Calculations on an aluminum-on-nitrogen antisite (AlN) in wurtzite AlN (P6₃mc) (charge +2, atom: Al with 4 N at 1.84 to 2.06 Å and 1 Al at 2.61 Å, 4.0 Å from the defect) with PBEsol ΔSCF on r²SCAN geometries (remark: such values missed their lab check, which had only other elements) yield an Al 2p core-electron binding energy shift (ΔCEBE) relative to the pristine lattice of 1.43 eV.
Calculations on an aluminum dopant on a tin site paired with a fluorine dopant on an oxygen site (AlSn–FO) in rutile SnO₂ (P4₂/mnm) (charge 0, atom: Al with 5 O at 1.83 to 1.93 Å and 1 F at 2.25 Å, part of the defect) with HSE06 ΔSCF on r²SCAN geometries (remark: such values missed their lab check, which had only other elements) yield an Al 2p core-level shift with respect to Al_Sn in the -1 charge state of 0.48 eV.
With PBEsol ΔSCF on HSE06 geometries, we obtain for an Al atom (bonded to 4 O at 1.77 to 1.82 Å; 4.6 Å into the amorphous Al2O3 from the interface) in a stack of amorphous ZrO₂ on an amorphous Al₂O₃ substrate (remark: atoms' shifts narrowly missed their lab check; one small model of the interface; the frozen core made Al's shifts 12% off in test molecules) an Al 2p binding energy shift relative to the average inside the amorphous Al₂O₃ of 0.29 eV, an Al 2p binding-energy shift in the initial-state approximation, referenced to the mean line inside the amorphous Al₂O₃ layer of 0.25 eV and an Al 2p binding-energy shift due to final-state effects (reference: average line inside the amorphous Al₂O₃ film) of 0.04 eV.
Calculations on an Al atom (bonded to 7 Ti at 2.68 to 2.92 Å and 1 Hf at 2.75 Å; 3.8 Å from the defect's centre; 0.3 Å into the electrode from the electrode's outer plane) at Si on Hf's site (3.2 Å into the amorphous HfO2 from the electrode's outer plane) in a stack of amorphous HfO2 between Ti3AlC(001) electrodes with PBEsol ΔSCF on r²SCAN geometries (remark: atoms' shifts narrowly missed their lab check; one small model of the interface; the stack's own moments are left out; the frozen core made Al's shifts 12% off in test molecules) yield a ΔBE of Al 2p (reference: mean line inside the electrode, defect absent) of -0.55 eV, an Al 2p ΔBE (initial-state part, ref. mean BE inside the electrode without the defect) of -0.38 eV and an Al 2p BE shift due to core-hole screening, relative to the mean line inside the electrode with the defect absent of -0.17 eV.
Calculations on an Al atom (bonded to 5 O at 1.76 to 2.17 Å; 5.2 Å into the amorphous Al2O3 from the interface) in a stack of Al₂O₃/In₀.₅Ga₀.₅As(001) stack (As-terminated substrate) with HSE06 ΔSCF (remark: atoms' shifts narrowly missed their lab check; one small model of the interface; the alloy is an ordered stand-in; the frozen core made Al's shifts 12% off in test molecules) yield an Al 2p binding energy shift relative to the average inside the amorphous Al₂O₃ of -0.03 eV.
Calculations on an Al atom (bonded to 6 O at 1.82 to 2.25 Å; 2.6 Å into the amorphous Al2O3 from the interface) in a stack of non-crystalline Al₂O₃ on (112̄0)-oriented ZnO with PBEsol ΔSCF on HSE06 geometries (remark: atoms' shifts narrowly missed their lab check; one small model of the interface; the frozen core made Al's shifts 12% off in test molecules) yield an Al 2p binding energy shift relative to the average inside the amorphous Al₂O₃ of -0.23 eV, an Al 2p binding-energy shift in the initial-state approximation, referenced to the mean line inside the amorphous Al₂O₃ layer of -0.08 eV and an Al 2p binding-energy shift due to final-state effects (reference: average line inside the amorphous Al₂O₃ film) of -0.15 eV.
Calculations on an Al atom (bonded to 4 O at 1.74 to 1.75 Å; 5.6 Å into the amorphous Al2O3 from the interface) in a stack of amorphous HfO2 on amorphous Al2O3 with HSE06 ΔSCF (remark: atoms' shifts narrowly missed their lab check; one small model of the interface; the frozen core made Al's shifts 12% off in test molecules) yield an Al 2p binding energy shift relative to the average inside the amorphous Al₂O₃ of -0.27 eV.
With r²SCAN ΔSCF on HSE06+D3(BJ) geometries, we obtain for an Al atom (bonded to 6 O at 1.83 to 1.97 Å; 5.9 Å into the amorphous Al2O3 from the interface) in a stack of single-layer MoS₂ with an amorphous Al₂O₃ overlayer (remark: atoms' shifts narrowly missed their lab check; one small model of the interface; the frozen core made Al's shifts 12% off in test molecules) an Al 2p binding energy shift relative to the average inside the amorphous Al₂O₃ of -0.35 eV.
Calculations on an Al atom (bonded to 6 O at 1.85 to 2.10 Å; 6.2 Å into the amorphous Al2O3 from the interface) in a stack of Al₂O₃ on (001)-oriented Si with PBEsol ΔSCF on HSE06 geometries (remark: atoms' shifts narrowly missed their lab check; one small model of the interface; the frozen core made Al's shifts 12% off in test molecules) yield an Al 2p binding energy shift relative to the average inside the amorphous Al₂O₃ of -0.28 eV, an Al 2p binding-energy shift in the initial-state approximation, referenced to the mean line inside the amorphous Al₂O₃ layer of -0.14 eV and an Al 2p binding-energy shift due to final-state effects (reference: average line inside the amorphous Al₂O₃ film) of -0.14 eV.
Calculations on an Al atom (bonded to 4 O at 1.75 to 1.84 Å; 2.3 Å from the defect's centre; 0.7 Å into the amorphous Al2O3 from the interface) at an O vacancy (charge 0; 0.4 Å into the amorphous Al2O3 from the interface) in a stack of amorphous Al₂O₃ on an amorphous InGaZnO₄ substrate with r²SCAN ΔSCF on HSE06 geometries (remark: atoms' shifts narrowly missed their lab check; one small model of the interface; includes a wider rearrangement of the stack; the frozen core made Al's shifts 12% off in test molecules) yield an Al 2p chemical shift from the average binding energy in the bulk-like region of the amorphous Al₂O₃ in the absence of the defect of 0.01 eV.
With PBEsol ΔSCF on r²SCAN geometries, we obtain for a carbon dopant on an oxygen site paired with a chlorine dopant on an oxygen site (CO–ClO) in sapphire (Al₂O₃) (charge +1, atom: Al with 3 O at 1.74 to 1.80 Å, 1 C at 2.03 Å and 1 Cl at 2.16 Å, 2.0 Å from the defect) (remark: such values missed their lab check, which had only other elements) an Al 2p core-electron binding energy shift (ΔCEBE) relative to the pristine lattice of 0.01 eV.
With r²SCAN ΔSCF on HSE06 geometries, we obtain for an Al atom (bonded to 4 O at 1.74 to 1.86 Å; 2.3 Å from the defect's centre; 4.1 Å into the amorphous Al2O3 from the interface at the N face (000-1) of Al0.25Ga0.75N) at an O vacancy (charge 0; 3.2 Å into the amorphous Al2O3 from the interface at the N face (000-1) of Al0.25Ga0.75N) in a stack of Al₀.₂₅Ga₀.₇₅N(0001) with an overlayer of Al₂O₃ (remark: atoms' shifts narrowly missed their lab check; one small model of the interface; the glass has partly ordered; the frozen core made Al's shifts 12% off in test molecules) a change in the same atom's Al 2p binding energy on introducing the defect of -0.50 eV.